{"compound": "am-InGaZnO4", "system": "O atom (bonded to 4 Zn; 3.76 Å from the defect) at interstitial H (charge +1; as a hydroxyl; nearest metals Zn at 2.4 Å, In at 2.7 Å, In at 2.9 Å, Zn at 2.9 Å and In at 2.9 Å)", "method": "LAK on r²SCAN geometries", "remark": "such values missed their lab check; a learned potential made the glass; includes a lasting rearrangement of the glass", "electric quadrupole coupling constant C_Q of the O-17 nucleus [MHz]": 4.66}
{"compound": "non-crystalline In-Zn oxide of metal composition In:Zn = 1:3", "system": "O atom (of a hydroxyl; neighbours Zn at 1.97 Å (which has 4 O), Zn at 1.99 Å (5 O), Zn at 2.02 Å (3 O); H at 1.014 Å; 1.01 Å from the defect) at interstitial H (charge -1; as a hydroxyl; nearest metals Zn at 2.2 Å, Zn at 2.3 Å, Zn at 2.4 Å, Zn at 2.6 Å and In at 2.8 Å)", "method": "LAK on r²SCAN geometries", "remark": "such values missed their lab check; a learned potential made the glass; it may ionize in a larger cell; metals trap two of the electrons, and in HSE06 such forms are almost never as stable as charge +1", "electric quadrupole coupling constant C_Q of the O-17 nucleus [MHz]": -3.41, "quadrupole asymmetry parameter η": 0.57}